Compound  Space group  Case  Method  Remark  Result  expt.
L12 Au3Ni  No. 221  pressurized to 2 GPa  DFT-PBEsol  -  Fermi velocity averaged over the Fermi surface 4.828 10⁵ m/s  -
tantalum niobium carbide TaNb2C3  No. 187  keeping the TaNb2N3 lattice  DFT-r2SCAN  -  DOS within ~0.2 eV of E_F 0.674 states/eV per atom  -
ordered Sn0.125Ge0.875S0.25Se0.75  No. 6  +1.6% (001) biaxial strain  GLLB-SC  -  hole effective mass (harmonic mean over directions) 0.647 m_e  -
CuSnO2  -  sheet, +2.4% biaxial strain in its plane  DFT-PBEsol  -  DOS within ~0.2 eV of E_F 0.412 states/eV per atom; strain-induced change in total energy 13.57 meV atom⁻¹; average in-plane stress (tensile positive) 2.524 N/m  -
cesium molybdenum oxide CsMoO3  No. 221  keeping the CsMoF3 lattice  LAK  -  theoretical band gap 0.00 eV  -
cubic perovskite BaMoO3  -  pressurized to 4 GPa  DFT-PBEsol  -  V/N 12.7 Å3/atom  -
CrNbCN  R3m  -  DFT-PBE  -  V/N 10.1 Å3/atom  -
HfSiO4  No. 216  -2.4% biaxial strain in (001), no Poisson relaxation  DFT-PBE  -  mean nearest-neighbour distance 1.658 angstrom; shortest Hf–neighbor distance in the first coordination shell 1.905 angstrom; longest Hf bond length in the first coordination shell 1.905 angstrom  -
ordered InSe0.75S0.25  No. 156  -  MACE-MPA-0+D3(BJ) (machine-learned potential)  -  formation enthalpy -0.52 eV per atom  -
ordered Hf0.25Zr0.25Ti0.5O2  No. 6  -  DFT-PBEsol  -  theoretical band gap 3.18 eV  -
Sc6InN7  R-3m  at 2 GPa  DFT-PBEsol  -  dilatation ΔV/V -0.931 %  -
molybdenum rhenium sulfide MoReS4  -  two-dimensional (2D) nanosheet, +1.6% in-plane biaxial strain  PW91+SOC  -  electron work function 4.54 eV  -
barium zinc hydride Ba2ZnH6  No. 139  -  DFT-PBEsol  without LO-TO splitting  highest Γ-point phonon frequency 1375 1/cm  -
ordered Sn0.2Si0.3Ge0.5  No. 44  +1% (001) biaxial strain  PET-OMAD-S (machine-learned potential)  -  V/N 24.1 Å3/atom  -
BaSrHfSnO6  Pmmm  -  DFT-PBE  doubtful  hole effective mass (harmonic mean over directions) 1.177 m_e  -
SrPbAsI  Pmm2  -  DFT-PBEsol  -  V/N 44.7 Å3/atom  -
ordered Hf0.5Ti0.5Ge0.5Si1.5  No. 5  -2.4% (010) biaxial strain  DFT (LDA)  -  DOS within ~0.2 eV of E_F 0.335 states/eV per atom  -
Zr6CN5  C2/m  on the lattice of Ti6CN5  DFT-PBEsol  -  theoretical band gap 0.00 eV  -
ordered Hf0.25Zr0.75S2  -  two-dimensional (2D) nanosheet  DFT-r2SCAN  -  VBM depth below vacuum 6.80 eV  -
Fe2PtNi5  Pmm2  +3% uniaxial strain along [001], other dimensions held  EAM (force field)  -  strain-induced change in total energy 6.297 meV atom⁻¹; longitudinal stress in uniaxial tension (+) or compression (−) 5.818 GPa  -
InAlO3  R3c  -0.5% biaxial strain in the (10-10) plane  HSE06@PBE  -  theoretical minimum direct band gap 3.823 eV  -
ordered KTa0.5Nb0.5O3  No. 6  -  GLLB-SC  -  theoretical band gap 4.11 eV  KTa0.5Nb0.5O3 (alloy): band gap 3.6 eV
intermetallic Ag2CuTi  No. 123  pressurized to 16 GPa  PET-OMat-S (machine-learned potential)  -  V/N 14.7 Å3/atom  -
lanthanum yttrium oxide LaYO3  No. 156  -  PW91  doubtful  hole effective mass (harmonic mean over directions) 1.235 m_e  -